Ir(111) (clean surface), surface Ir atom (bonded to 9 Ir, and to Si of the adsorbate; 0.1 Å above the adsorbate-free surface's top heavy atom; one of 2 alike) beside intact adsorbed SiF2, coverage 0.98 per nm² | RPBE ΔSCF on r2SCAN+rVV10 geometries (remark: its lab check passed, but had no case like this) | core-level Ir 4f7/2 binding energy (from the Fermi level, calibrated to one measured line) 60.39 eV | core-level Ir 4f7/2 binding-energy shift (relative to the substrate's own line) -0.42 eV